{"compound": "amorphous HfO2 with 6.7 OH per nm²", "system": "reaction O-H* + SnCl4 → O-SnCl3* + HCl, 1.19 nm² cell, gas at 10 Pa", "method": "transition-state theory on HSE06-D3(BJ)//r2SCAN+rVV10", "remark": "r2SCAN+rVV10 missed its lab check on sticking probabilities; a lower path may exist; one patch of a glass that a learned potential made; the saddle may be that of another motion", "log10 of the net rate per site in s⁻¹, ignoring competing reactions (150 °C)": -3.9, "log10 of the net rate per site in s⁻¹, ignoring competing reactions (250 °C)": -0.6, "log10 of the net rate per site in s⁻¹, ignoring competing reactions (350 °C)": 1.7, "log10 of the net rate per site in s⁻¹, ignoring competing reactions (450 °C)": 3.3}
{"compound": "a-Si₃N₄ with 4.3 NH₂/nm² and 4.3 NH/nm²", "system": "reaction N-H* + Mo(PhEt)2 → N-Mo(PhEt)(PhEt·H)* (Mo(PhEt)2 = bis(ethylbenzene)molybdenum), 1.16 nm² surface unit cell, gas-phase pressure of 10 Pa", "method": "transition-state theory on r2SCAN+rVV10", "remark": "this method missed its lab check on sticking probabilities; a lower path may exist; a structure isn't fully relaxed; crowded by its periodic images; its edge-sharing tetrahedra may be unusually reactive; one patch of a glass that a learned potential made; the product can fall back, so it assumes a further step that takes 1 s; the slab has a lower form; with estimated vibrations", "log10 of the net rate per site in s⁻¹, ignoring competing reactions (150 °C)": -19.4, "log10 of the net rate per site in s⁻¹, ignoring competing reactions (250 °C)": -18.7, "log10 of the net rate per site in s⁻¹, ignoring competing reactions (350 °C)": -18.3, "log10 of the net rate per site in s⁻¹, ignoring competing reactions (450 °C)": -18.0}
{"compound": "non-crystalline SiO₂ with 4.1 surface OH groups per square nanometer", "system": "reaction O-[C5H13O2Si]* + MoF6 → O-MoF5* + [C5H13O2Si]F at a full inhibitor layer of trimethoxy(propyl)silane (bound by Si(nPr)(OMe)3 + H* → SiC5H13O2* + CH4O; 2.8 per nm²), less one molecule per cell,, 1.45 nm² surface unit cell, gas-phase pressure of 10 Pa", "method": "transition-state theory on HSE06-D3(BJ)//r2SCAN+rVV10", "remark": "not checked against measurements; from a constrained structure, not a true saddle; one patch of a glass that a learned potential made; the separated products may be too high; the slab has a lower form; with estimated vibrations", "log10 of the net rate per site in s⁻¹, ignoring competing reactions (250 °C)": -15.2, "log10 of the net rate per site in s⁻¹, ignoring competing reactions (400 °C)": -11.9, "log10 of the net rate per site in s⁻¹, ignoring competing reactions (550 °C)": -9.8}
{"compound": "amorphous Al2O3 with 7.2 OH per nm²", "system": "reaction [C2H3O2]* + MoCp2H2 → H* + [C2H3O2]MoH(C5H5)2* (MoCp2H2 = bis(cyclopentadienyl)dihydridomolybdenum) at a full inhibitor layer of acetic acid (bound by AcOH + OH* → C2H3O2* + H2O; 5.4 per nm²), 1.11 nm² cell, gas at 10 Pa", "method": "transition-state theory on rev-vdW-DF2//r2SCAN+rVV10", "remark": "not checked against measurements; a higher saddle may lie on the way; an unconfirmed saddle; one patch of a glass that a learned potential made; other bonds change too; the product can fall back, so it assumes a further step that takes 1 s; the reference layer relaxed to a lower form; the slab has a lower form; with estimated vibrations", "log10 of the net rate per site in s⁻¹, ignoring competing reactions (150 °C)": -35.5, "log10 of the net rate per site in s⁻¹, ignoring competing reactions (250 °C)": -28.9, "log10 of the net rate per site in s⁻¹, ignoring competing reactions (350 °C)": -25.4}
{"compound": "TiN(100) (clean surface)", "system": "reaction [C6H4N3]* + MoO2Cl2 → Cl* + [C6H4N3]MoO2Cl* at a full inhibitor layer of benzotriazole (bound by benzotriazole → C6H4N3* + ½ H2; 5.0 per nm²), less one molecule per cell,, 1.78 nm² surface unit cell, gas-phase pressure of 10 Pa", "method": "transition-state theory on r2SCAN+rVV10", "remark": "not checked against measurements; an unconfirmed saddle; its electronic state is in doubt; the product can fall back, so it assumes a further step that takes 1 s; with estimated vibrations", "log10 of the net rate per site in s⁻¹, ignoring competing reactions (250 °C)": -11.7, "log10 of the net rate per site in s⁻¹, ignoring competing reactions (400 °C)": -11.8, "log10 of the net rate per site in s⁻¹, ignoring competing reactions (550 °C)": -12.4}
{"compound": "m-ZrO₂(-111) hydroxylated with 4.5 bridging OH nm⁻²", "system": "reaction O-H* + Ru(EtCp)2 → O-Ru(EtCp)* + EtCpH (Ru(EtCp)2 = bis(ethylcyclopentadienyl)ruthenium) at a full inhibitor layer of butanethiol (bound by BuSH + OH* → C4H9S* + H2O; 3.0 per nm²), 1.33 nm² surface unit cell, gas-phase pressure of 10 Pa", "method": "transition-state theory on optB88-vdW//r2SCAN+rVV10", "remark": "not checked against measurements; from a constrained structure, not a true saddle; other bonds change too; with estimated vibrations", "log10 of the net rate per site in s⁻¹, ignoring competing reactions (150 °C)": -31.3, "log10 of the net rate per site in s⁻¹, ignoring competing reactions (250 °C)": -25.7, "log10 of the net rate per site in s⁻¹, ignoring competing reactions (350 °C)": -21.9}
{"compound": "bare W(110)", "system": "reaction Si2Cl6 → Si(SiCl3)Cl2* + Cl* at a full inhibitor layer of aniline (bound by aniline → C6H6N* + ½ H2; 2.0 per nm²), less one molecule per cell,, 1.48 nm² cell, gas at 10 Pa", "method": "transition-state theory on optB88-vdW//r2SCAN+rVV10", "remark": "not checked against measurements; an upper limit; other bonds change too; with estimated vibrations", "log10 of the net rate per site in s⁻¹, ignoring competing reactions (250 °C)": 4.1, "log10 of the net rate per site in s⁻¹, ignoring competing reactions (400 °C)": 4.1, "log10 of the net rate per site in s⁻¹, ignoring competing reactions (550 °C)": 4.0}
{"compound": "bare ruthenium(0001)", "system": "reaction Hf(MeCp)2Me(OMe) → C14H19HfO* + H* (by C-H scission; Hf(MeCp)2Me(OMe) = methoxo(methyl)bis(methylcyclopentadienyl)hafnium) at a full inhibitor layer of pyridine (bound by pyridine → pyridine*; 2.5 per nm²), less one molecule per cell,, 1.57 nm² surface unit cell, gas-phase pressure of 10 Pa", "method": "transition-state theory on optB88-vdW//r2SCAN+rVV10", "remark": "not checked against measurements; an unconfirmed saddle; assumes that the H is carried off; with estimated vibrations", "log10 of the net rate per site in s⁻¹, ignoring competing reactions (150 °C)": 4.1, "log10 of the net rate per site in s⁻¹, ignoring competing reactions (250 °C)": 4.1, "log10 of the net rate per site in s⁻¹, ignoring competing reactions (350 °C)": 4.0}